First-principles data

Task: estimate the r2SCAN+U result for tetragonal Am2TiO4 (I4/mmm, No. 139).
Answer: Drude plasma frequency 0.60 eV, Fermi velocity vF (rms) 1.06 ×10⁵ m/s, ρ0λ product 175 ×10⁻¹⁶ Ω m², lowest plasma frequency ωp 0.58 eV, ħω_p (max) 0.61 eV and ρλ product along the best axis 171 ×10⁻¹⁶ Ω m²

Task: estimate the r2SCAN result for hexagonal ZrRhGe (P-62m, No. 189).
Answer: Drude plasma frequency 2.73 eV, Fermi velocity vF (rms) 5.64 ×10⁵ m/s, ρ0λ product 37.6 ×10⁻¹⁶ Ω m², lowest plasma frequency ωp 0.91 eV, ħω_p (max) 4.55 eV and ρλ product along the best axis 13.7 ×10⁻¹⁶ Ω m²

Q: What does r2SCAN give for rhombohedral Cs2YCd3F12 (R-3m, No. 166)?
A: The Drude plasma frequency is 1.12 eV, the Fermi velocity vF (rms) is 1.90 ×10⁵ m/s, the ρ0λ product is 77.5 ×10⁻¹⁶ Ω m², the lowest plasma frequency ωp is 0.14 eV, the ħω_p (max) is 1.37 eV and the ρλ product along the best axis is 52.2 ×10⁻¹⁶ Ω m².

Task: estimate the r2SCAN result for Ca5Au2Sn (I4/mcm).
Answer: Drude plasma frequency 2.01 eV, Fermi velocity vF (rms) 3.06 ×10⁵ m/s, ρ0λ product 41.0 ×10⁻¹⁶ Ω m², lowest plasma frequency ωp 2.00 eV, ħω_p (max) 2.04 eV and ρλ product along the best axis 41.0 ×10⁻¹⁶ Ω m²

Task: estimate the r2SCAN+rVV10 result for tetragonal La4ZnSe3 (I4/mmm, No. 139).
Answer: Drude plasma frequency 2.23 eV, Fermi velocity vF (rms) 3.44 ×10⁵ m/s, ρ0λ product 36.6 ×10⁻¹⁶ Ω m², lowest plasma frequency ωp 2.08 eV, ħω_p (max) 2.50 eV and ρλ product along the best axis 26.9 ×10⁻¹⁶ Ω m²

Task: estimate the r2SCAN result for tetragonal YGe (I41/amd, No. 141).
Answer: Drude plasma frequency 2.83 eV, Fermi velocity vF (rms) 3.23 ×10⁵ m/s, ρ0λ product 22.1 ×10⁻¹⁶ Ω m², lowest plasma frequency ωp 2.31 eV, ħω_p (max) 3.06 eV and ρλ product along the best axis 19.2 ×10⁻¹⁶ Ω m²

Q: What does r2SCAN give for orthorhombic La2NiRu (Amm2, No. 38)?
A: The Drude plasma frequency is 2.41 eV, the Fermi velocity vF (rms) is 3.59 ×10⁵ m/s, the ρ0λ product is 33.1 ×10⁻¹⁶ Ω m², the lowest plasma frequency ωp is 1.72 eV, the ħω_p (max) is 3.01 eV and the ρλ product along the best axis is 22.1 ×10⁻¹⁶ Ω m².

Q: What does r2SCAN give for CaSc2GaO (P4/mmm)?
A: The Drude plasma frequency is 2.84 eV, the Fermi velocity vF (rms) is 3.53 ×10⁵ m/s, the ρ0λ product is 21.7 ×10⁻¹⁶ Ω m², the lowest plasma frequency ωp is 2.29 eV, the ħω_p (max) is 3.08 eV and the ρλ product along the best axis is 18.1 ×10⁻¹⁶ Ω m².